Cd$_2$Se$_4$Sn [I$\bar{4}$] | r2SCAN+rVV10 | electron Fröhlich coupling constant α 0.43 | large-polaron binding energy E$_p$ (electrons) 9.5 meV | Fröhlich hole–LO-phonon coupling constant α 0.91 | E$_b$ of the large hole polaron 20.3 meV | mean LO-phonon energy E$_{LO}$ 22 meV | static dielectric constant ε$_0$ in the Fröhlich polaron model 10.5